DFT results

L12 Fe3Ga, uniaxial [001] strain of -2.4%, laterally clamped; LAK; net magnetization: 1.85 μB per atom
MnFeAs (P-62m, hexagonal); r²SCAN; net magnetization: 1.60 μB per atom
CrTiS4 (Cmmm, orthorhombic); GGA-PBE; net magnetization: 0.34 μB per atom
FeNiB2 (Amm2), +1.5% uniaxial strain along [100], other dimensions held; GGA-PBE; net magnetization: 0.29 μB per atom